DFT results

At the r²SCAN+rVV10 level, AlCl3 adsorbed on θ-TaN(0001) whose next N layer is fully replaced by NH (molecularly adsorbed at 1.12 per nm²) (remark: an idealized termination; a bond of the surface opens) shows a d_min(Al_ads-N_surf) of 1.85 angstrom, a N-H(surf)···Cl hydrogen bond length (shortest, H···Cl) of 2.33 angstrom and a largest change in Al-Cl bond length on adsorption of 0.115 angstrom.

At the rev-vdW-DF2 level, AlHMe2 adsorbed on TiN(111), with a full layer of NH in the places of the next N (coverage 1.08 per nm², intact) (remark: an idealized termination; at best metastable, as a reacted form is lower in r2SCAN+rVV10) shows a d_min(Al_ads-N_surf) of 2.03 angstrom.

At the vdW-DF2 level, trimethylaluminum (TMA) adsorbed on clean ZrN(100) (molecularly adsorbed at 0.73 per nm²) shows a d_min(Al_ads-N_surf) of 1.97 angstrom.

According to r²SCAN+rVV10, AlCl3 on β-Si3N4(0001) with 6.0 Si-H and 6.0 NH per nm² (molecularly adsorbed at 0.67 per nm²) has a d_min(Al_ads-N_surf) of 2.03 angstrom, a N-H(surf)···Cl hydrogen bond length (shortest, H···Cl) of 2.51 angstrom and a largest change in Al-Cl bond length on adsorption of 0.066 angstrom.

At the r²SCAN+rVV10 level, AlMe2Cl adsorbed on AlN(0001), with NH2 on three in four of the top Al atoms and NH3 on the rest (molecularly adsorbed at 1.00 per nm²) (remark: the slab has an unscreened polarization field) shows a d_min(Al_ads-N_surf) of 2.03 angstrom, a N-H(surf)···Cl hydrogen bond length (shortest, H···Cl) of 2.42 angstrom, a largest change in Al-Cl bond length on adsorption of 0.091 angstrom and a largest change in Al-C bond length on adsorption of 0.032 angstrom.

At the r²SCAN+rVV10 level, AlMe2Cl adsorbed on Si(100)-(2×1), with one NH2 and one H on each dimer, and every NH2 on the same side of the row (molecularly adsorbed at 0.85 per nm²) shows a d_min(Al_ads-N_surf) of 2.01 angstrom, a N-H(surf)···Cl hydrogen bond length (shortest, H···Cl) of 2.43 angstrom, a largest change in Al-Cl bond length on adsorption of 0.079 angstrom and a largest change in Al-C bond length on adsorption of 0.025 angstrom.